First-principles data

compound & space group & system & method & result \\
\hline
Pd3FeSrC & Pnma & - & DFT-PBE & V/N 16.4 A^3/atom \\
Ru4Pt & P-3m1 & -3% biaxial strain in the (0001) plane & PET-OMat-S (machine-learned potential) & V/N 13.6 A^3/atom \\
LaSi2TaO8 & I-4m2 & - & DFT (r2SCAN) & lowest optical-branch frequency at the BZ center (negative for an imaginary mode) 95.85 cm-1 \\
W3S5Se & Cm & (001) biaxial strain, ε = +1% & DFT (LDA) & calculated minimum direct band gap 0.962 eV \\